r2SCAN+rVV10 run on CeTh2O6 (space group P-3m1) finished: mean atomic volume = 14.1 Å3/atom
r2SCAN+rVV10 run on LiBeN (space group P21/c) finished: magnetic moment per atom = 0.00 Bohr magnetons per atom
GGA-PBEsol run on CaNiAl2 (space group Cmcm), wavelength: 633, thickness: 10 finished: red-green coordinate a* minus yellow-blue coordinate b* = 3
GGA-PBEsol run on Ba2Ge3Te (space group P2_1/m) finished: formation energy per atom = -0.73 eV/atom